{"compound": "orthorhombic Pr2Ni2O3N", "space_group": "Fmmm", "method": "GGA-PBEsol", "avg. distance from N to its 2 NNs [Å]": 1.860}